Simulation summary

Q: What does HSE06 give for the (100) surface of Nb7Mo (I4/mmm, #139) (4.6 Å thick)?
A: The work function is 4.47 eV.

Q: What does r2SCAN give for a (001) slab of Sr3AgIn (approximately 11 Å in thickness, {110}-oriented with respect to the parent tetragonal axes)?
A: The work function is 2.92 eV.

Task: estimate the PBEsol result for the (010) surface of BaSnBi2 (Cmcm, #63) (12.3 Å thick).
Answer: work function 2.94 eV

Q: What does PBEsol give for the (010) surface of PtSbSe (Pmn21) (10.3 Å film)?
A: The work function is 4.41 eV.